- InAuY (space group P-62m), r2SCAN-relaxed structure: HSE06 + Boltzmann transport with a constant mean free path (remark: not checked against measurements) [ρ(B) − ρ(0)]/ρ(0) (orbital, B ⊥ J, mean of three axes, Bλ = 100 T nm) 1.2 %, [ρ(B) − ρ(0)]/ρ(0) (orbital, B ⊥ J, mean of three axes, Bλ = 1000 T nm) 34 %, longitudinal orbital MR ratio [ρ(B) − ρ(0)]/ρ(0) at Bℓ = 100 T nm, three-axis mean 0.59 %, longitudinal orbital MR ratio [ρ(B) − ρ(0)]/ρ(0) at Bℓ = 1000 T nm, three-axis mean 12 %
- a-InGaZnO4 at a low density of 4.75 g/cm³, O atom (bonded to 2 Ga and 1 Zn at 1.83 to 2.06 Å), no defects, quench #5: LAK on r2SCAN geometries (remark: such values missed their lab check; a learned potential made the glass) NQCC C_Q for ¹⁷O 4.96 MHz
- amorphous Ga-Zn-O with Ga:Zn = 1:2, Zn atom (bonded to 4 O; 2.82 Å from the defect) at interstitial H (charge -1; as a hydroxyl; nearest metals Zn at 2.5 Å, Zn at 2.7 Å, Zn at 2.8 Å, Ga at 2.9 Å and Ga at 3.0 Å): LAK on r2SCAN geometries (remark: such values missed their lab check; a learned potential made the glass; it may ionize in a larger cell; metals trap two of the electrons, and in HSE06 such forms are almost never as stable as charge +1) electric quadrupole interaction constant C_Q(⁶⁷Zn) -26.0 MHz
- gaseous styrene: binary-encounter-Bethe (BEB) theory on Hartree-Fock orbitals with an ωB97M-V threshold (remark: not checked against measurements) incident electron energy at maximum ionization cross section 74 eV
- wurtzite Al0.67Sc0.33N with 8.33% In on the cation sublattice, no applied stress, one SQS realization with cell contents Al28Sc16In4N48: DFT-LDA basal-plane static dielectric constant at fixed strain 10.09, ε_33^S (static) 13.71
- aqueous 1:1 reaction of [Al(H2O)6]³⁺ with the SO4²⁻ anion yielding [Al(SO4)(H2O)5]⁺ plus H2O, ligand, in any protonation state: sulfate: r2SCAN-D4/SMD//B3LYP-D4 with 12 explicit outer waters (remark: the same calculation in ωB97M-V/SMD missed its lab check; the method's mean absolute error on like measurements is 1.9 log units) log K for binding at 25 °C 5.2
- B1-phase AlN with Y occupying 33.3% of cation sites, no applied stress, one SQS realization with cell contents Al32Y16N48: r2SCAN+rVV10 average QTAIM atomic charge of Al 2.49 e, average QTAIM atomic charge of Y 1.98 e, average QTAIM atomic charge of N -2.32 e
- a-InGaZnO (In:Ga:Zn = 3:2:1), Zn atom (bonded to 5 O; 2.26 Å from the defect) at interstitial H (charge -1; as a hydroxyl; nearest metals Zn at 2.3 Å, In at 2.5 Å, Ga at 2.6 Å, In at 2.8 Å and In at 3.4 Å): r2SCAN meta-GGA (remark: such values missed their lab check; a learned potential made the glass; it may ionize in a larger cell; metals trap two of the electrons, and in HSE06 such forms are almost never as stable as charge +1) electric quadrupole interaction constant C_Q(⁶⁷Zn) -15.4 MHz, η_Q 0.56
- porous OSG low-k dielectric (SiCOH) with Si:CH3 = 3:2 (represented by Si27C18O45H54), reaction Si-O + H2O → Si-OH + H-O of one molecule with one Si-O bond, lowest among the bonds of this kind examined: r2SCAN+rVV10 (remark: barely checked against measurements; the glass is a bond-switching model; probably about 0.2 eV too low, to judge by coupled cluster on molecules) TS energy (relative to the isolated molecule and bare glass) 0.94 eV
- rocksalt MgO, Bi_{Mg} defect: r2SCAN with HSE06 band edges q_max (stable charge states) 3 e, lowest stable charge state q -1 e
- [Ga(C2F3O2)(H2O)5]²⁺ complex in water, octahedral, singlet, ligand bound by 1 carboxyl O; ligand, in any protonation state: trifluoroacetate: ωB97M-V/SMD//B3LYP-D4 with no outer waters q_IAO(Ga) 1.41 e, intrinsic atomic orbital charge on the trifluoroacetate ligand -0.59 e, IAO group charge averaged over the water ligands 0.24 e, highest IAO charge on any H atom 0.458 e
- layered hexagonal (held flat) Al0.75Sc0.25N with Zn on 12.5% of the cation sites and compensating vacancies on 4.17% of the N sites, stress-free, one quasi-random Al30Sc12Zn6N46 cell: DFT-LDA (remark: not checked against measurements) total energy relative to the wurtzite structure 41.2 meV per formula unit
- hydroxylated In2O3 (bixbyite) (111), 3.4 bridging OH/nm^2, reaction O-H* + InMe3 → O-InMe2* + CH4 (first ligand exchange), cell cross-section 1.78 nm² parallel to the surface: r2SCAN+rVV10 (remark: this method missed its lab check on barriers) E_a (relative to the adsorbed state) 0.78 eV, transition-state energy relative to the separated reactants -0.79 eV, activation energy of the reverse reaction starting from an intermediate 1.34 eV, energetic span δE, max(E_j − E_i) with state j after state i, desorption included 0.79 eV
- clean Si(001)-(2×1) whose top two atomic layers are Ge, reaction GeH4(g) → GeH3* + H* (dissociative adsorption) at the two atoms of one dimer (bare Ge and bare Ge), cell cross-section 2.36 nm² parallel to the surface: RPBE//r2SCAN+rVV10 (remark: r2SCAN+rVV10 missed its lab check on barriers) E_a (relative to the adsorbed state) 0.78 eV, transition-state energy relative to the separated reactants 0.85 eV, activation energy of the reverse reaction 1.76 eV, overall kinetic barrier (largest cumulative energy climb between any state and a later one) 0.85 eV
- bare NiSi(010), in the setting Pnma, whose b is the shortest axis, surface Si atom (bonded to 4 Ni and Si, and to C of the adsorbate; 0.1 Å above the adsorbate-free surface's top heavy atom; one of 2 alike) beside intact adsorbed thiophene, coverage 0.89 per nm²: RPBE ΔSCF on r2SCAN+rVV10 geometries (remark: its lab check passed, but had no case like this; the thin slab distorts; the surface is metastable, as it has a lower form) Fermi-referenced Si 2p3/2 XPS binding energy calibrated to a single measured peak 99.44 eV, binding energy offset of the silicon 2p3/2 photoemission peak from the substrate's own peak -0.23 eV
- surface obtained by adsorbing 5.4 HCl per nm² on bare a-Al2O3, reaction HCl(g) → HCl(surface, split or whole), simulation cell with a 1.11 nm² cross-section parallel to the surface: HSE06//r2SCAN+rVV10 (remark: not checked against measurements; a rebuilt layer, which a real surface needn't reach; one patch of a glass that a learned potential made) cumulative average reaction energy up to this coverage, starting from zero -1.25 eV, mean differential reaction energy over the coverage step from 2.7 per nm² to this coverage -0.71 eV
- N-covered CoAl(110) surface with Al/Co termination (atomic N adlayer), 0.91 nm² of surface per periodic cell: r2SCAN+rVV10//rev-vdW-DF2 (remark: not checked against measurements; the surface itself rearranges; lies above a mixture of thinner and denser layers in rev-vdW-DF2; the energy of spin polarization is rev-vdW-DF2's; the slab's lower magnetic state isn't used) average formation energy per adsorbate with respect to N2 gas, 8.8 adsorbates/nm² -0.36 eV
- Si-I, Ir_{Si} defect: HSE06 hybrid DFT (remark: unreliable, as a larger cell changes the relaxation energy greatly) mean phonon energy ħω for electron capture at q = +1 36 meV
- C (space group Fd-3m), Te_{C} defect, q = +2, without phonon-carrier scattering: PBEsol (partly with r2SCAN force constants) + T-matrix and Boltzmann transport (remark: the same calculation in r2SCAN missed its lab check on dopants that give free carriers; from a small supercell, whose images affect the defect strongly) critical defect density n_c for a 10% loss of lattice thermal conductivity (LTC) at 300 K 1.1e+18 per cm³, critical defect density n_c for a 50% loss of lattice thermal conductivity (LTC) at 300 K 1.7e+19 per cm³
- TiN(111) capped by 1 ML O in the next-layer N positions, with one in three O bearing H, bis(dimethylamino)dimethylsilane adsorbed, cell footprint 0.93 nm²: r2SCAN+rVV10 minimum interatomic distance between N of the adsorbed molecule and H of the substrate surface 1.51 Å, Δd_max(Si–N)/d_0 upon adsorption 4 %, Bader charge of the adsorbate 0.13 e
- a-InGaZnO (In:Ga:Zn = 1:1:4), O atom (bonded to 4 Zn; 2.08 Å from the defect) at interstitial H (charge +1; as a hydroxyl; nearest metals Zn at 2.3 Å, Zn at 2.4 Å, Zn at 2.5 Å, Zn at 2.6 Å and In at 2.7 Å): HSE06 on r2SCAN geometries (remark: such values missed their lab check; a learned potential made the glass) NQCC C_Q for ¹⁷O 2.05 MHz
- NiSi2 (space group Fm-3m), Pt_{Ni} defect: RPBE (remark: not checked against measurements) V_rel 9.3 Å3, rate of change of formation energy with (001) in-plane biaxial tensile strain -46 meV/%, slope of defect formation energy vs. axial tensile strain, uniaxial stress in the [100] direction -14 meV/%
- CHC on CH3C/Rh(111) at a precoverage of 4.0 CH3C/nm², 1.01 nm² of surface per periodic cell: rev-vdW-DF2 minimum adsorbate–surface C–Rh distance 1.93 Å, intra-adsorbate C–C bond length 1.39 Å, intramolecular C–H bond length of the adsorbed species 1.09 Å
- the aqueous cleavage of the Al-N bond of Al(OH)2(H2O)-NHAl(OH)2(H2O) (a cluster model of AlN) by NH2OH (by its O), 3 further explicit waters, etchant at 1 mol/L, a path on which the metal first binds the new group: ωB97M-V/SMD//B3LYP-D4 (remark: this method missed its lab check; the change with temperature is unreliable; the metal has fewer neighbors than in many solids, so may react far more easily than its film; the metal may hold too few waters; ωB97M-V's barriers on metals are below measured ones; forms with a further bridge, which can be much lower, were left out) Gibbs energy of activation at 80 °C taken as the largest increase from the reactants or any preceding minimum 56.4 kJ/mol, log10 of the pseudo-first-order Eyring rate constant per bond in s⁻¹ at 80 °C and 1 mol/L etchant 4.5
- a-InGaZnO (In:Ga:Zn = 1:1:2), O atom (bonded to 3 In and 1 Zn; 3.53 Å from the defect) at an O vacancy holding one H (charge +1; as H on metal; the missing O was bonded to 1 In, 1 Ga and 2 Zn; nearest metals Zn at 2.0 Å, Zn at 2.0 Å, In at 2.2 Å, Ga at 2.5 Å and Zn at 3.4 Å): HSE06 on r2SCAN geometries (remark: such values missed their lab check; a learned potential made the glass) NQCC C_Q for ¹⁷O -1.86 MHz
- amorphous In-Zn-O with In:Zn = 1:3, O atom (bonded to 1 In and 3 Zn; 3.59 Å from the defect) at an O vacancy (charge 0; the missing O was bonded to 1 In and 3 Zn; nearest metals Zn at 1.7 Å, Zn at 1.9 Å, In at 2.2 Å, Zn at 2.4 Å and Zn at 3.1 Å): r2SCAN meta-GGA (remark: such values missed their lab check; a learned potential made the glass; it may ionize in a larger cell) NQCC C_Q for ¹⁷O 2.24 MHz, η_Q 0.24
- gaseous GeCl3(OAc), name: (acetato)trichlorogermane: binary-encounter-Bethe (BEB) theory on Hartree-Fock orbitals with an ωB97M-V threshold (remark: not checked against measurements) total electron-impact ionization cross section at 12 eV 0.0942 Å², total electron-impact ionization cross section at 15 eV 1.14 Å², total electron-impact ionization cross section at 20 eV 4.83 Å², total electron-impact ionization cross section at 30 eV 10.7 Å², total electron-impact ionization cross section at 50 eV 16.0 Å², total electron-impact ionization cross section at 70 eV 17.5 Å²
- non-crystalline MgSiO3, reaction Si-O + H2O → Si-OH + H-O of one molecule with one Si-O bond, for one 1.55 Å Si–O bond chosen for a low-energy transition state, attacked Si bonded to 4 O, leaving O bonded to 1 Si and 1 Mg with a bond angle of 151°: r2SCAN+rVV10 (remark: this method missed its lab check on reaction energies; a learned potential made the glass; other bonds change too; the search is unsure in glasses with a metal; the attacked bond doesn't fully break) ΔG_rxn (25 °C, each gas at 1 bar) 0.20 eV, ΔG_rxn (400 °C, each gas at 1 bar) 0.86 eV, ΔG_rxn (900 °C, each gas at 1 bar) 1.70 eV
- the gas-phase dissociation TiF3(OH) → TiF3 + OH: ωB97M-V//ωB97X-D3(BJ) (remark: not checked against measurements) ΔE_diss(0 K) 4.43 eV
- gaseous SnMe2I, name: iododimethyltin: r2SCAN-D4//ωB97X-D3(BJ) (remark: not checked against measurements) ionisation energy (vertical) 7.58 eV, first adiabatic ionization energy 6.87 eV, EA_adiab 2.35 eV
- a-InGaZnO (In:Ga:Zn = 2:2:1), In atom (with a share of the trapped electrons; neighbours O at 2.18, 2.19, 2.22, 2.23 and 2.37 Å; nearest metal In at 2.79 Å; 2.87 Å from the defect) at interstitial H (charge -1; as a hydroxyl; nearest metals Zn at 2.4 Å, Zn at 2.5 Å, In at 2.8 Å, In at 2.9 Å and In at 2.9 Å): r2SCAN ΔSCF (remark: not checked against measurements; a learned potential made the glass; metals trap two of the electrons, and in HSE06 such forms are almost never as stable as charge +1; includes a lasting rearrangement of the glass; without the cell's charged background, about 0.2 eV higher per unit of positive charge) ΔBE(In 3d) relative to the In mean in the defect-free film -0.45 eV
- isolated system of one neutral gallium atom and one neutral tellurium atom, lowest-energy state found, separate α and β spatial orbitals: scalar-relativistic r2SCAN ⟨S²⟩ at 1.4 Å 0.75, ⟨S²⟩ at 1.5 Å 0.75, ⟨S²⟩ at 1.6 Å 0.75, ⟨S²⟩ at 1.8 Å 0.76, ⟨S²⟩ at 2 Å 0.76, ⟨S²⟩ at 2.2 Å 0.76